According to PET-OMAD-S (machine-learned potential), Cd5Pb3S2Se2Te4 [Fmmm] has a volume of 26.6 Å³/atom.
According to vdW-DF2, a P atom occupying a N lattice site in Mo3N2 [R-3m] (1 in 14) (remark: doubtful: it includes the strain energy of another functional's geometry) has a substitution energy of 1.65 eV.
At the HSE06 hybrid DFT level, the (1 0 1) facet of Ba4AgIn [P4/mmm] (7.9 Å film) shows a work function of 2.37 eV.
At the optB88-vdW level, HgGa4P4Se [R3m] shows a calculated smallest direct gap of 0.817 eV.